DFT results

According to BLYP, Zn replacing Bi (ZnBi) in rhombohedral NaBiF4 (R-3m) (1/4 substitution) (remark: doubtful: it includes the strain energy of another functional's geometry) has a substitution energy of 2.42 eV.
According to SevenNet-0 (machine-learned potential), Cu replacing K (CuK) in tetragonal ordered Rb0.5K0.5Cl (P4/mmm) (1/8 substitution) has a substitution energy of 3.60 eV.
According to PBE+D3(BJ), Cl replacing S (ClS) (site 1 of 3) in trigonal Hf2ZrS6 (P-3m1) (1/24 substitution) has a substitution energy of -0.30 eV.
According to PET-OMat-S+D3(BJ) (machine-learned potential), Ge replacing In (GeIn) in corundum-type In2S3 (1/12 substitution) has a substitution energy of 1.30 eV.
According to PBE+D3(BJ), As substituting for Se (site 2 of 3) in Hf2Se3Te (P3m1) (1 in 12) has a substitution energy of 1.82 eV.
At the PBE level, W replacing Mo (WMo) in hexagonal TaMoS2Te2 (P-6m2) (1/4 substitution) (remark: doubtful: it includes the strain energy of another functional's geometry) shows a substitution energy of 0.03 eV.
At the PET-OMat-S+D3(BJ) (machine-learned potential) level, Sb replacing Se (SbSe) (site 3 of 4) in trigonal Hf2ZrS2Se4 (P3m1) (1/16 substitution) shows a substitution energy of 2.51 eV.
According to PBE, Ga replacing Ge (GaGe) in orthorhombic ordered Ge0.5Si0.5O2 (P21212) (1/4 substitution) has a substitution energy of 1.12 eV.
At the PBE+D3(BJ) level, Ga substituting for Si in alpha-ThSi2-type LaSi2 (I41/amd) (1 in 20) (remark: doubtful: it includes the strain energy of another functional's geometry) shows a substitution energy of -0.20 eV.
At the SevenNet-0 (machine-learned potential) level, Si substituting for Sb (site 2 of 5) in InAl4Sb5 (Cm) (1 in 15) shows a substitution energy of 0.76 eV.
At the PET-OMat-S+D3(BJ) (machine-learned potential) level, Te replacing Se (TeSe) (next to 1 Bi and 2 Sb) in orthorhombic BiSbSe2I2 (Pmn21) (1/8 substitution) shows a substitution energy of 0.34 eV.
At the PBE level, Bi replacing Ru (BiRu) in cubic RuTe2 (Pa-3) (1/8 substitution) (remark: doubtful: it includes the strain energy of another functional's geometry) shows a substitution energy of 1.92 eV.
According to PET-MAD-S 1.6 (machine-learned potential), Li replacing Mg (LiMg) (site 2 of 2) in monoclinic ordered Mg0.4Cd0.6Te (Cm) (1/6 substitution) has a substitution energy of 0.56 eV.
According to r2SCAN, Zr replacing Ti (ZrTi) (next to 4 C and 2 N) in tetragonal Ti2CN (P4/mmm) (1/16 substitution) (remark: doubtful: it includes the strain energy of another functional's geometry) has a substitution energy of 0.66 eV.
According to r2SCAN+rVV10+SOC, Y replacing La (YLa) in rhombohedral RbLaS2 (R-3m) (1/7 substitution) has a substitution energy of 0.11 eV.
According to SevenNet-0 (machine-learned potential), Pb substituting for Ti (next to 1 C and 5 N) in Hf3Ti3C2N4 (Cm) (1 in 9) has a substitution energy of 6.61 eV.
According to MACE-MPA-0 (machine-learned potential), P replacing Ge (PGe) (site 3 of 5) in orthorhombic ordered Sn0.5Ge0.5 (Imm2) (1/15 substitution) has a substitution energy of 0.11 eV.
At the WC level, Ge replacing Al (GeAl) in trigonal AlBN2 (P3m1) (1/9 substitution) (remark: doubtful: it includes the strain energy of another functional's geometry) shows a substitution energy of 4.88 eV.
According to r2SCAN+rVV10, Se replacing Te (SeTe) in tetragonal SnSiTe (P4/nmm) (1/8 substitution) has a substitution energy of -0.42 eV.
At the PBEsol level, Li replacing Mg (LiMg) in tetragonal ordered Mg2Si0.5Ge0.5 (P4/mmm) (1/16 substitution) (remark: doubtful: it includes the strain energy of another functional's geometry) shows a substitution energy of 0.14 eV.
According to MACE-MPA-0+D3(BJ) (machine-learned potential), Cl substituting for O (site 2 of 5) in Cd2Zn3O5 (Cm) (1 in 15) has a substitution energy of 0.97 eV.
At the MACE-MPA-0 (machine-learned potential) level, Ge substituting for Al in InGaAlN3 (P3m1) (1 in 4) shows a substitution energy of 2.57 eV.
According to LDA, Sb replacing Te (SbTe) in CdTe (1/16 substitution) has a substitution energy of 1.39 eV.
According to PBE+D3(BJ), Fe replacing Mo (FeMo) in trigonal WMoS3Se (P3m1) (1/4 substitution) has a substitution energy of 2.83 eV.
At the MACE-MPA-0 (machine-learned potential) level, Ge substituting for Si (site 2 of 2) in V6Ni16Si7 (Fm-3m) (1 in 7) shows a substitution energy of 1.24 eV.
According to PBEsol, Li substituting for Cd in CdHgTe2 (P-4m2) (1 in 8) (remark: doubtful) has a substitution energy of -0.33 eV.
At the rev-vdW-DF2 level, In substituting for Sn in SnMoSe4 (P-6m2) (1 in 4) shows a substitution energy of -0.21 eV.
According to MACE-MPA-0+D3(BJ) (machine-learned potential), As replacing S (AsS) in tetragonal ordered HgS0.5Te0.5 (P-4m2) (-0.5% biaxial strain in the (001) plane, 1/8 doping) has a substitution energy of 0.92 eV.
At the PBE level, Mo replacing Ti (MoTi) in tetragonal TiN (I4/mmm) (+2.25% biaxial strain in the (001) plane, 1/16 doping) shows a substitution energy of 2.95 eV.
At the LDA level, Sn replacing N (SnN) in cubic In4AsN3 (P-43m) (1/12 substitution) (remark: doubtful: it includes the strain energy of another functional's geometry) shows a substitution energy of 1.06 eV.
At the rev-vdW-DF2 level, Mg substituting for Sb (site 1 of 2) in GeSb2S4 (R3m) (1 in 8) shows a substitution energy of -2.53 eV.
At the SCAN level, P substituting for Si (site 1 of 3) in GeSi9 (I-4) (1 in 27) (remark: doubtful: it includes the strain energy of another functional's geometry) shows a substitution energy of 0.28 eV.